DFT (LDA) gives the neutral V$_{\mathrm{In}}$ defect in InPO$_{4}$ (space group I4$_{1}$/amd, no. 141) (36-atom simulation cell) a total magnetic moment per cell of 3 Bohr magnetons and a highest spin moment of any atom of 0.428 Bohr magnetons.
vdW-DF gives the Sb$_{\mathrm{S}}$ defect (site 2 of 4) in SnHf$_{3}$S$_{4}$Se$_{4}$ (space group P3m1, no. 156) (site fraction 1/12) (remark: doubtful) a total magnetic moment per cell of 0.121 Bohr magnetons and a highest spin moment of any atom of 0.043 Bohr magnetons.